Simulation summary

| Crystal | Symmetry | System | Theory | Remark | Enthalpy relative to the P31 structure [meV/atom] |
|---|---|---|---|---|---|
| C2H5NO2 | P1, triclinic | at 4 GPa | revM06 | doubtful: it includes the strain energy of another functional's geometry | 3.31 |